Simulation summary

Task: estimate the PBEsol ΔSCF on r²SCAN+rVV10 geometries result for a C atom (in C6H10; bonded to 2 H and 2 C; one of 2 alike) of reacted 3-hexyne (inserted into a surface Si-O bond) on dehydrated amorphous SiO2 with strained, exposed Si sites and 1.4 free OH/nm² (coverage 0.69 per nm²) (remark: its lab check passed, but had no case like this; one small patch, and a learned potential made the glass; the surface is metastable, as it has a lower form; other products may be lower).
Answer: EB(C 1s) (adsorbate-free surface E_vac = 0, calibrated to one experimental line) 290.61 eV